DFT results

Calculations on BaSn$_3$S$_4$ in Pm, no. 6 with HSE06 yield a calculated minimum direct band gap of 1.28 eV and a calculated SOC-corrected band gap of 1.21 eV.